First-principles data

LuY₄P₅ [I4/m, no. 87] by r2SCAN => unit-cell edge length a 8.936 angstrom, unit cell dimension c 5.653 angstrom, theoretical density 5.043 g/cm^3, average nearest-neighbour interatomic distance 2.808 angstrom, minimum first-shell distance around P 2.795 angstrom, maximum distance from P to its first-shell neighbors 2.850 angstrom
Mo₅Ta₂ [R-3m, no. 166], -2% equibiaxial strain in (10-10) by r2SCAN => unit-cell edge length a 4.556 angstrom, unit cell dimension c 19.04 angstrom, theoretical density 12.51 g/cm^3, average nearest-neighbour interatomic distance 2.678 angstrom, minimum first-shell distance around Ta 2.726 angstrom, maximum distance from Ta to its first-shell neighbors 3.198 angstrom
Ni₆FeMn [P4/mmm, no. 123], under an applied pressure of 4 GPa by PBEsol => unit-cell edge length a 3.475 angstrom, unit cell dimension c 13.94 angstrom, theoretical density 9.130 g/cm^3, average nearest-neighbour interatomic distance 2.447 angstrom, minimum first-shell distance around Ni 2.436 angstrom, maximum distance from Ni to its first-shell neighbors 2.486 angstrom
NbTaO₅ [Pm, no. 6], under an applied pressure of 2.5 GPa by r2SCAN => unit-cell edge length a 3.827 angstrom, lattice constant b 3.845 angstrom, unit cell dimension c 6.770 angstrom, theoretical density 6.134 g/cm^3, average nearest-neighbour interatomic distance 1.917 angstrom, minimum first-shell distance around Nb 1.866 angstrom
Ga₅N₃P₂ [R3m, no. 160], +3% equibiaxial strain in (0001) by r2SCAN => unit-cell edge length a 3.553 angstrom, unit cell dimension c 42.18 angstrom, theoretical density 4.890 g/cm^3, average nearest-neighbour interatomic distance 2.058 angstrom, minimum first-shell distance around Ga 1.943 angstrom, maximum distance from Ga to its first-shell neighbors 2.322 angstrom
BiSb₆As [R3m, no. 160] by PBEsol => unit-cell edge length a 8.571 angstrom, unit cell dimension c 11.22 angstrom, theoretical density 7.079 g/cm^3, average nearest-neighbour interatomic distance 2.848 angstrom
CsRb3Pd2H8 [P-4], at 1 GPa by HSE06 => unit-cell edge length a 5.867 angstrom, unit cell dimension c 8.506 angstrom, theoretical density 3.461 g/cm^3, average nearest-neighbour interatomic distance 2.019 angstrom, minimum first-shell distance around Cs 2.983 angstrom, maximum distance from Cs to its first-shell neighbors 3.107 angstrom
MoCa₂O₅ [C2, no. 5] by HSE06 => unit-cell edge length a 10.49 angstrom, lattice constant b 4.355 angstrom, unit cell dimension c 6.442 angstrom, theoretical density 3.504 g/cm^3, average nearest-neighbour interatomic distance 1.944 angstrom, angle between the a and c axes of the conventional cell 124.4 deg
Mo₅Ti [Cmmm, no. 65] by r2SCAN => unit-cell edge length a 4.446 angstrom, lattice constant b 9.468 angstrom, unit cell dimension c 4.446 angstrom, theoretical density 9.362 g/cm^3, average nearest-neighbour interatomic distance 2.709 angstrom
AlTaN2O [P4mm], at 10 GPa by HSE06 => unit-cell edge length a 3.790 angstrom, unit cell dimension c 4.423 angstrom, theoretical density 6.585 g/cm^3, average nearest-neighbour interatomic distance 1.870 angstrom, ⟨d_NN⟩ (Al site, 4-fold coordination) 1.937 angstrom
Al₂Ga₃P₄As [R3m, no. 160] by HSE06 => unit-cell edge length a 3.895 angstrom, unit cell dimension c 47.69 angstrom, theoretical density 3.672 g/cm^3, average nearest-neighbour interatomic distance 2.374 angstrom, minimum first-shell distance around Ga 2.368 angstrom, maximum distance from Ga to its first-shell neighbors 2.453 angstrom
GaHg₂NaS₄ [Fmm2, no. 42] by PBEsol => unit-cell edge length a 8.595 angstrom, lattice constant b 8.598 angstrom, unit cell dimension c 10.44 angstrom, theoretical density 5.356 g/cm^3, average nearest-neighbour interatomic distance 2.398 angstrom
Mg₃TeSe₂ [Immm, no. 71] by HSE06 => unit-cell edge length a 3.964 angstrom, lattice constant b 5.637 angstrom, unit cell dimension c 11.93 angstrom, theoretical density 4.466 g/cm^3, average nearest-neighbour interatomic distance 2.732 angstrom, minimum first-shell distance around Se 2.693 angstrom
Zr₃HfBa₆O₁₄ [Amm2, no. 38] by r2SCAN => unit-cell edge length a 5.930 angstrom, lattice constant b 5.930 angstrom, unit cell dimension c 21.83 angstrom, theoretical density 6.489 g/cm^3, average nearest-neighbour interatomic distance 2.256 angstrom
OsKOBr₄ [C2/m, no. 12] by r2SCAN+D3(BJ) => unit-cell edge length a 13.02 angstrom, lattice constant b 3.704 angstrom, unit cell dimension c 7.691 angstrom, theoretical density 5.317 g/cm^3, average nearest-neighbour interatomic distance 2.431 angstrom, angle between the a and c axes of the conventional cell 107.9 deg
CoYCa [Cmcm, no. 63], in the ferromagnetic phase by r2SCAN => unit-cell edge length a 3.972 angstrom, lattice constant b 21.96 angstrom, unit cell dimension c 3.877 angstrom, theoretical density 3.690 g/cm^3, average nearest-neighbour interatomic distance 2.882 angstrom